Calculations on YAuSi in P31m with DFT-PBEsol yield a near-Fermi-level density of states (DOS, window half-width ≈ 0.4 eV) of 0.235 states/eV per atom.

With r²SCAN+rVV10, we obtain for Ru substituting for Ti (site 2 of 3) in Ti2S3 in R-3 (1 in 12) a near-Fermi-level density of states (DOS, window half-width ≈ 0.4 eV) of 0.565 states/eV per atom.

With rVV10, we obtain for a substitutional Cl impurity at the Se site (ClSe) (site 2 of 3) in Pd3NiSe8 in C2/m (1 of 24 replaced) a near-Fermi-level density of states (DOS, window half-width ≈ 0.4 eV) of 0.478 states/eV per atom.

Calculations on a neutral Ti interstitial (Ti_i) in Ti4Zr2C5 in R-3m (33-atom supercell) with DFT (LDA) yield a near-Fermi-level density of states (DOS, window half-width ≈ 0.4 eV) of 0.533 states/eV per atom.

Calculations on Ir substituting for Mo in Mo2Ga2C in P63/mmc (1 in 16) with SG4 yield a near-Fermi-level density of states (DOS, window half-width ≈ 0.4 eV) of 0.422 states/eV per atom.

Calculations on a substitutional In impurity at the Sb site (InSb) (next to 1 Au, 2 Pd and 1 Sb) in Pd3AuSb8 in R-3 (1 of 16 replaced) with DFT-PBEsol yield a near-Fermi-level density of states (DOS, window half-width ≈ 0.4 eV) of 0.371 states/eV per atom.

Calculations on In substituting for Au (6-fold site) in YPdAu4 in R3m (1 in 16) with DFT-HSE06 yield a near-Fermi-level density of states (DOS, window half-width ≈ 0.4 eV) of 0.369 states/eV per atom.

With DFT-PBEsol, we obtain for a substitutional Ce impurity at the Zr site (CeZr) in rocksalt ZrC (1 of 16 replaced) a near-Fermi-level density of states (DOS, window half-width ≈ 0.4 eV) of 0.197 states/eV per atom.

Calculations on a neutral Al-on-Ru antisite (AlRu) in RuNi2Al3 in P-3m1 (36-atom supercell) with DFT (LDA) yield a near-Fermi-level density of states (DOS, window half-width ≈ 0.4 eV) of 0.464 states/eV per atom.

Calculations on Zr6FeSn2 in P-62m with DFT-r2SCAN yield a near-Fermi-level density of states (DOS, window half-width ≈ 0.4 eV) of 0.967 states/eV per atom.

Calculations on a neutral Pt vacancy (VPt) (next to 8 Fe and 4 Ni) in Fe3Pt2Ni3 in P4mm (32-atom supercell) with DFT-PBEsol yield a near-Fermi-level density of states (DOS, window half-width ≈ 0.4 eV) of 1.080 states/eV per atom, a degree of spin polarisation around E_F of -35.79 %, a total spin moment m_s of the cell of 42.8 μB and a highest spin moment of any atom of 2.893 μB.

With DFT-r2SCAN, we obtain for a substitutional I impurity at the S site (IS) in 2H-TaS2 in P63/mmc (1 of 16 replaced) (remark: doubtful: the cells may differ in a second way, such as a distortion that only some of them made, so their differences needn't come from the stated change) a near-Fermi-level density of states (DOS, window half-width ≈ 0.4 eV) of 0.464 states/eV per atom.

With DFT-HSE06, we obtain for a neutral Sb vacancy (VSb) (site 3 of 5) in In5Ga2As2Sb5 in R3m (42-atom supercell) a near-Fermi-level density of states (DOS, window half-width ≈ 0.4 eV) of 0.074 states/eV per atom.

With rev-vdW-DF2, we obtain for a neutral Bi interstitial (Bi_i) in Sc6BiO12 in R-3 (38-atom supercell) (remark: doubtful: the average over energy may be far from the value at the Fermi level itself, and can even change the other way) a near-Fermi-level density of states (DOS, window half-width ≈ 0.4 eV) of 0.074 states/eV per atom.

Calculations on a neutral Al vacancy (VAl) in Zr6AlC4 in P21/m (44-atom supercell) with r²SCAN+SOC yield a near-Fermi-level density of states (DOS, window half-width ≈ 0.4 eV) of 0.394 states/eV per atom.

Calculations on Cs2MoBr6 in Fm-3m with DFT-PBEsol yield a near-Fermi-level density of states (DOS, window half-width ≈ 0.4 eV) of 0.416 states/eV per atom, a degree of spin polarisation around E_F of 99.39 % and a highest spin moment of any atom of 1.525 μB.